Calculated properties

## hexagonal-diamond Ge, (0001) facet, H-passivated thin film, t = 10.1 Å
PET-OMAD-S (machine-learned potential) results
γ (relative to bulk and molecular H2): 0.270 J/m2